Computed values

Crystal & Symmetry & Functional & Result \\
\hline
Li5Mn2SbP2 & I4/mmm & r2SCAN+rVV10 & largest atomic moment 3.89 μB; magnetisation 0.00 T; size of the spin polarisation at Fermi level 0.0 %; lead of parallel spins over the best other order -464 meV per magnetic atom \\
MgV$_{2}$O$_{3}$ & #193 & r2SCAN+U & largest atomic moment 2.14 μB; magnetisation 0.00 T; lead of parallel spins over the best other order -485 meV per magnetic atom \\
Bi$_{2}$WO$_{6}$ (BWO) & #13 & HSE06 hybrid DFT & theoretical band gap 3.34 eV \\
NaPbBiTe$_{3}$ & #8 & HSE06 hybrid DFT & theoretical band gap 0.81 eV \\